Computed values

According to HISS, a regular As-As bond near the Al₂O₃/As-terminated In₀.₅Ga₀.₅As(001) interface (1.2 Å into the In0.5Ga0.5As from interface 2, the lower As-terminated (001) face of In0.5Ga0.5As against Al2O3, total charge 0, reaction: As-As + H2O → As-OH + H-As) (remark: one path at one site in one model; an end point may not be fully relaxed; the end is hardly a minimum; the path dips below its start; not checked against measurements) has a reaction energy of 0.67 eV. According to r²SCAN, Si dangling bond back-bonded to two Si and one O near the SiO₂/Si(001) interface (1.2 Å into the Si from interface 1, total charge 0, reaction: Si• + HCl → Si-Cl + H) (remark: one path at one site in one model; the released atom ends up bonded, not free; an end point may not be fully relaxed; the path dips below its start; the path dips below its end; not checked against measurements) has a reaction energy of -0.95 eV. At the RPBE level, a near-interface dangling-bond defect on a Si atom bonded to three O atoms, in SiO₂ on the polar (0001)/(000-1) surfaces of 4H-SiC (4.6 Å into the amorphous SiO2 from interface 1, the Si face, (0001), of 4H-SiC against SiO2, total charge 0, reaction: Si• + H2O → Si-OH + H) (remark: one path at one site in one model; not checked against measurements) shows a reaction energy of -0.21 eV. At the r²SCAN level, Si• with Ge, O and Si back bonds near the interface of HfO₂/SiO₂ on Si₀.₇₅Ge₀.₂₅(001) coherently strained to Si (0.6 Å into the Si0.75Ge0.25 from interface 1, the upper (001) face of Si0.75Ge0.25 against SiO2, total charge 0, reaction: Si-F + H2O → Si-OH + HF) (remark: one path at one site in one model; not checked against measurements) shows a reaction energy of 1.87 eV. According to r²SCAN, a near-interfacial regular In-O bond in model 2 of the amorphous SiO₂/InGaZnO₄ stack, both layers being amorphous (0.4 Å into the amorphous SiO2 from interface 1, total charge 0, reaction: In-O + H2O → In-OH + H-O) (remark: one path at one site in one model; the bonds that change differ from those named; an end point may not be fully relaxed; the path dips below its end; the start differs between HSE06 and r2SCAN; not checked against measurements) has a reaction energy of 1.34 eV. According to RPBE, a regular Al-O bond near the interface of amorphous Al2O3 on amorphous InGaZnO4 (0.8 Å into the amorphous Al2O3 from interface 2, total charge 0, reaction: Al-O + H2 → Al-H + H-O) (remark: one path at one site in one model; not checked against measurements) has a reaction energy of 0.48 eV. At the HSE06 level, normal In-O bond near the interface of a-HfO₂ on a-InGaZn₄O₇ (0.7 Å into the amorphous InGaZn4O7 from interface 2, total charge 0, reaction: among the atoms of In-O + H2O, a step that breaks Zn-O, O-Hf, Hf-O, Hf-O and O-H and forms In-O, Zn-O, Hf-O and O-H) (remark: one path at one site in one model; not checked against measurements) shows a reaction energy of 0.12 eV. According to r2SCAN+rVV10, normal In-O bond near the interface of a-Al₂O₃ on a-In₃GaZn₂O₈ (1.7 Å into the amorphous In3GaZn2O8 from interface 1, total charge 0, reaction: among the atoms of In-O + HF, a step that breaks In-O, Zn-O, O-Al and O-H and forms Ga-F, In-O, In-O and O-H) (remark: one path at one site in one model; not checked against measurements) has a reaction energy of -0.90 eV. According to HISS, a near-interface Ge dangling bond with three Ge back-bonds at Al₂O₃/Ge(001) (0.7 Å into the Ge from interface 1, the upper (001) face of Ge against Al2O3, total charge +1, reaction: Ge-H + H on an anion → bare Ge + H2) (remark: one path at one site in one model; the atom ends bonded to another, not bare; an end point may not be fully relaxed; the reactants have a lower arrangement; not checked against measurements) has a reaction energy of 1.02 eV. At the r²SCAN level, a Ga dangling bond (backed by two As and one O) near the interface of Al2O3 on Ga-terminated GaAs(001) (0.8 Å into the GaAs from interface 1, the upper cation-terminated (001) face of GaAs against Al2O3, total charge 0, reaction: Ga-H + H′2 → Ga-H′ + HH′) (remark: one path at one site in one model; the start was held apart, and is no minimum; not checked against measurements) shows a reaction energy of -1.02 eV. According to r2SCAN+rVV10, a Si dangling bond back-bonded to three Si atoms near the interface of a Si(001)/SiO₂/HfO₂ stack (0.6 Å into the Si from interface 4, the lower (001) face of Si against SiO2, total charge 0, reaction: Si• + H2 → Si-H + H) (remark: one path at one site in one model; the released atom ends up bonded, not free; an end point may not be fully relaxed; the path dips below its end; the same calculation in HSE06 missed its lab check) has a reaction energy of 0.33 eV. At the RPBE level, a Si dangling bond back-bonded to three C atoms near the Al₂O₃/4H-SiC(0001) interface (0.8 Å into the 4H-SiC from interface 1, the Si face, (0001), of 4H-SiC against Al2O3, total charge 0, reaction: Si• + H2O → Si-OH + H) (remark: one path at one site in one model; an end point may not be fully relaxed; the path dips below its end; not checked against measurements) shows a reaction energy of -0.24 eV. According to r2SCAN+rVV10, an Al(N)3 dangling-bond defect near the interfaces of Si₃N₄ with the polar faces of Al₀.₂₅Ga₀.₇₅N (0.7 Å into the Al0.25Ga0.75N from interface 1, the metal face, (0001), of Al0.25Ga0.75N against Si3N4, total charge 0, reaction: among the atoms of Al-H + HF, a step that breaks Al-H and N-H and forms H-H) (remark: one path at one site in one model; not checked against measurements) has a reaction energy of -0.17 eV. At the r²SCAN level, V_O near the a-Al₂O₃/bixbyite-In₂O₃(001) interface (0.1 Å into the amorphous Al2O3 from interface 1, total charge +2, reaction: H in the O vacancy + H on a nearby anion → the vacancy + H2) (remark: one path at one site in one model; an end point may not be fully relaxed; may include a change elsewhere in the stack; the path dips below its end; the reactants have a lower arrangement; not checked against measurements) shows a reaction energy of -0.17 eV. According to HISS, a near-interface Ge dangling bond with three Ge back-bonds at HfO₂/Ge(001) (0.7 Å into the Ge from interface 2, the lower (001) face of Ge against HfO2, total charge 0, reaction: Ge• + H2 → Ge-H + H) (remark: one path at one site in one model; the released atom ends up bonded, not free; an end point may not be fully relaxed; may include a change elsewhere in the stack; the path dips below its start; not checked against measurements) has a reaction energy of 0.17 eV. According to r²SCAN, normal Ga-O bond near the interface of a-HfO₂ on a-InGa₃Zn₂O₈ (2.2 Å into the amorphous InGa3Zn2O8 from interface 1, total charge 0, reaction: Ga-O + HF → Ga-F + H-O) (remark: one path at one site in one model; the bonds that change differ from those named; an end point may not be fully relaxed; the path dips below its start; the path dips below its end; the products have a lower arrangement; not checked against measurements) has a reaction energy of 0.20 eV. At the HSE06 level, an O vacancy near the interface of monoclinic HfO2(001) on amorphous SiO2 (0.2 Å into the monoclinic HfO2 from interface 1, total charge +2, reaction: H in the O vacancy + H on a nearby anion → the vacancy + H2) (remark: one path at one site in one model; the bonds that change differ from those named; may include a change elsewhere in the stack; not checked against measurements) shows a reaction energy of -1.66 eV. At the r2SCAN+rVV10 level, an O dangling bond (backed by one Si) near the interface of SiO2 on Si0.75Ge0.25(001) strained to Si (5.3 Å into the amorphous SiO2 from interface 1, total charge 0, reaction: O-H + H′2 → O-H′ + HH′) (remark: one path at one site in one model; the reactants have a lower arrangement; the products have a lower arrangement; the same calculation in HSE06 missed its lab check) shows a reaction energy of -0.07 eV. At the r²SCAN level, a Ge dangling bond (backed by three Ge) near the interface of GeO2 on Ge(001) (0.9 Å into the Ge from interface 1, total charge +1, reaction: Ge-H + H in a bond of the channel → bare Ge + H2) (remark: one path at one site in one model; an end point may not be fully relaxed; the path dips below its end; the reactants have a lower arrangement; a lower spin state wasn't relaxed; not checked against measurements) shows a reaction energy of 0.10 eV. At the HISS level, a Si dangling bond (backed by three N) near the interface of Si3N4 on the polar faces of GaN (5.1 Å into the amorphous Si3N4 from interface 2, the N face, (000-1), of GaN against Si3N4, total charge 0, reaction: Si-H + H′2 → Si-H′ + HH′) (remark: one path at one site in one model; not checked against measurements) shows a reaction energy of 0.00 eV. According to RPBE, normal In-O bond near the interface of a-Al₂O₃ on a-InGaZn₄O₇ (2.0 Å into the amorphous InGaZn4O7 from interface 2, total charge 0, reaction: among the atoms of In-O + HF, a step that breaks In-O, Zn-F, Zn-O, Zn-O, O-H and Al-O and forms In-F, Zn-O, Zn-O, Zn-F, O-Al, Al-O and O-H) (remark: one path at one site in one model; not checked against measurements) has a reaction energy of -0.34 eV. According to r²SCAN, an N dangling bond (backed by three Ga) near the interface of SiO2 on the polar faces of GaN (0.8 Å into the GaN from interface 2, the N face, (000-1), of GaN against SiO2, total charge 0, reaction: N• + H2 → N-H + H) (remark: one path at one site in one model; not checked against measurements) has a reaction energy of -0.31 eV. According to r²SCAN, an oxygen vacancy close to the interface between amorphous Al₂O₃ and (-201) β-Ga₂O₃ (1.1 Å into the amorphous Al2O3 from interface 1, total charge +2, reaction: H in the O vacancy + H on a nearby anion → the vacancy + H2) (remark: one path at one site in one model; the reactants have a lower arrangement; the products have a lower arrangement; not checked against measurements) has a reaction energy of 0.28 eV. At the HISS level, near-interface oxygen vacancy in a-HfO₂/a-InGaZnO₄ (5.6 Å into the amorphous HfO2 from interface 2, total charge +2, reaction: H in the O vacancy + H on a nearby anion → the vacancy + H2) (remark: one path at one site in one model; the H2 is bound to the site; an end point may not be fully relaxed; may include a change elsewhere in the stack; the path dips below its end; the reactants have a lower arrangement; not checked against measurements) shows a reaction energy of -0.63 eV.